First-principles data

With r2SCAN+U, we obtain for rhombohedral Mn2LiAsO6 in R3, No. 146 (element: Li) a mean binding energy of the Li of 4.08 eV per atom, a mean voltage for removing all the Li of 4.08 V, a swelling with the Li, against the emptied crystal of 5.3 %, an energy above rivals with all the Li removed of 78 meV per atom and a mean voltage of taking out all its Li of 4.08 V.